formula & space group & theory & average DOS within approximately ±0.4 eV of the Fermi level [states/eV per atom] & energy of mixing ΔE_mix (reference states: PtCuO2 and PdCuO2, both in space group R-3m) [meV/atom] \\
\hline
monoclinic PdPtCu2O4 & P2/m, No. 10 & DFT-r2SCAN & 0.755 & -2.744 \\